r2SCAN+D3(BJ) predicts that tetragonal Zr2SiAsTe2 (space group No. 115) has a mass density of 6.488 g/cm^3, an average nearest-neighbour interatomic distance of 2.797 Å, a cell parameter a of 3.727 Å, a c of 9.960 Å and an average Si-site bond length (8 nearest neighbors) of 2.711 Å.
PET-OMat-S (machine-learned potential) gives orthorhombic Ir2CoScB2 (space group No. 66) (-2% biaxial strain parallel to (010)) an elastic strain energy of 14.08 meV per atom and an average in-plane normal stress (+ tensile, − compressive) of -9.279 GPa.